Computed values

| compound | symmetry | case | method | calculated energy gap [eV] | measured |
|---|---|---|---|---|---|
| tetragonal LaTaAs | P4/nmm | - | HSE06 | 0.00 | - |
| rutile GeO2 | P42/mnm | - | GW (G0W0@r2SCAN) | 4.21 | band gap 4.68 eV (rutile) |
| B20 CoSi | P213 | +1.2% uniaxial strain along [110] | HSE06 | 0.00 | - |
| rutile-type WO2 | - | +1% biaxial strain in the (100) plane, other dimensions held | HSE06 | 0.00 | - |
| orthorhombic CdZnTe2 | Pmm2 | +1% biaxial strain in the (001) plane | AM05 | 0.78 | - |
| cubic SrF2 | - | - | LDA | 6.92 | - |
| monoclinic Ti10CdIn | C2/m | -3% uniaxial strain along [100] | HSE12 | 0.00 | - |
| orthorhombic Y2ScInN4 | Cmmm | at 5 GPa | r2SCAN | 1.26 | - |
| B1 AlN | - | +1% biaxial strain in the (001) plane | PBEsol | 4.19 | unstrained AlN (phase not stated): band gap 6.2 eV (extrapolated to 0 K, Varshni fit) |
| trigonal Nb2VAu9 | P-3m1 | - | HSEsol | 0.00 | - |
| tetragonal Nb2S | P4/nmm | +1% uniaxial strain along [110] | r2SCAN+rVV10 | 0.00 | - |
| orthorhombic YWN3 | Cmcm | - | HLE16 | 1.19 | - |
| orthorhombic TiTaPtAl3 | Amm2 | - | HSE06 | 0.00 | - |
| ferroelectric LiNbO3 | R3c | at 6 GPa | PBEsol | 3.53 | LiNbO3 (trigonal, R3c) at ambient pressure: band gap 4.0 eV |
| HfSnTe4 | P-1 | - | r2SCAN | 0.00 | - |
| monoclinic LuTaSe4 | C2/c | - | HSE06 | 0.50 | - |
| hexagonal K2HfH6 | P-62m | +1% biaxial strain in the (0001) plane | N12-SX | 5.00 | - |
| BaSrPdAg | Amm2 | +1% biaxial strain in the (001) plane | r2SCAN+SOC | 0.00 | - |
| InSBr | Pmn21 | - | HSE06+D3 | 2.77 | - |
| RbScO2 | P63/mmc | +2% uniaxial strain along [1-100] | HSE06 | 5.04 | - |
| tetragonal BeSe | P4/nmm | +1% uniaxial strain along [100] | AK13 | 4.04 | unstrained BeSe (adamantine, F-43m): band gap 4.3 eV (300 K) |
| CsSrI3 | Cmcm | - | r2SCAN | 4.30 | - |
| orthorhombic LuTaO4 | Cmc2_1 | - | PBEsol | 3.47 | - |
| SnGePAs | R3m | - | HSE06 | 0.00 | - |
| cubic Li3Bi | Fm-3m | - | HSE06@PBE | 0.81 | band gap 0.7 eV (thermal gap) |
| tetragonal Cr8Al3B | P422 | on the lattice of W8Al3B | HSE06 | 0.00 | - |
| tetragonal Nb2VAu | P4/mmm | - | PBEsol | 0.00 | - |
| rocksalt PbSe | - | - | LC-ωPBE | 4.28 | band gap 0.27 eV (halite) |
| monoclinic Cs2TlInBr4 | P2/m | - | HISS+SOC | 3.50 | - |
| cubic Ti3PtN | Pm-3m | on the lattice of Cr3PtN | r2SCAN+SOC | 0.00 | - |
| hexagonal NbWGe | P-62m | - | HSE03 | 0.00 | - |
| tetragonal HfCoCuSi2 | I-4m2 | on the lattice of HfRhCuSi2 | HSE06 | 0.00 | - |